DFT results

Crystal & System & Functional & Remark & log rate (base 10, s⁻¹ per free site) with the gas at 1 Torr as the initial state, at 700 °C & log10 of the surface reaction rate constant in s⁻¹, starting from the adsorbed state, at 400 °C & log10 of the surface reaction rate constant in s⁻¹, starting from the adsorbed state, at 550 °C & log10 of the surface reaction rate constant in s⁻¹, starting from the adsorbed state, at 700 °C \\
\hline
InP(001)-(2×2), H-covered & reaction GaCl3(g) + H* → GaCl2* + HCl(g) (exchange with a surface group; the molecule's Cl atom bonds to the surface group's H atom, and the rest of the molecule stays on the surface) at a surface P atom, one H adsorbed on each dimer, 1.39 nm² slab cell & transition-state theory on ωB97M-V//r2SCAN+rVV10 & not checked against measurements; the products lie above the transition state; the saddle may be that of another motion & 1.6 & -1.6 & 1.2 & 3.1 \\